Computed values

When NiCoHf₂Si₄ (Pm, No. 6) is calculated with DFT-r2SCAN, the average distance from the Hf site to its 16 nearest neighbors is 2.990 Å.